Computed values

r2SCAN+rVV10 run on water (Cmc21) finished: heat of formation = -1.06 eV atom⁻¹; vs observed: H2O (ice I (hexagonal), P63/mmc): formation enthalpy = -1.0113 eV/atom (273 K)
DFT (r2SCAN) run on CuNi2Ti3 (Cmmm) finished: heat of formation = -0.24 eV atom⁻¹
r2SCAN+rVV10 run on Br6InSnY (P312) finished: heat of formation = -1.36 eV atom⁻¹
DFT (r2SCAN) run on La3Mg2Rh3 (P63/mcm) finished: heat of formation = -0.60 eV atom⁻¹
DFT (r2SCAN) run on CaGePtZn2 (Imm2) finished: heat of formation = -0.56 eV atom⁻¹
r2SCAN+rVV10 run on (NH4)2C6O8N6 (C2/m) finished: heat of formation = -0.23 eV atom⁻¹
DFT (r2SCAN) run on CuFePdPt (I-4m2) finished: heat of formation = -0.26 eV atom⁻¹
DFT (r2SCAN) run on IrNiW (Imm2) finished: heat of formation = -0.20 eV atom⁻¹
DFT (r2SCAN) run on Ni2P2Ti (P-3m1) finished: heat of formation = -0.87 eV atom⁻¹
DFT (r2SCAN) run on Ga4YZr2 (I4/mmm) finished: heat of formation = -0.62 eV atom⁻¹
DFT (r2SCAN) run on Cd2Y (P6/mmm) finished: heat of formation = -0.39 eV atom⁻¹
r2SCAN+rVV10 run on Rb3DySc2Se6 (C2/m) finished: heat of formation = -1.92 eV atom⁻¹